Task: estimate the r2SCAN molecular dynamics result for the recoil ejection of SiH3 from the surface of H-passivated Si(100)-2×1 (one H on every dimer atom) after an uptake of 5.1 HCl/nm² (one run with SiH3 recoiling as a unit at an initial 4.047 eV along the outward normal, bound to the surface by 1 Si–Si bond, its Si starting 2.39 Å below the uppermost atom, 1.18 nm² supercell at 0 K).
Answer: peak restoring force on the SiH3 group 2.28 eV/Å, vertical displacement of SiH3 at maximum force 0.77 angstrom, polar emission angle of SiH3 on clearing the surface 24 degrees, tangential translational energy of the SiH3 fragment as it breaks free of the surface 0.05 eV, rotation-vibration kinetic energy of the SiH3 fragment as it breaks free of the surface 0.06 eV and kinetic energy in the slab upon escape of the SiH3 species 0.51 eV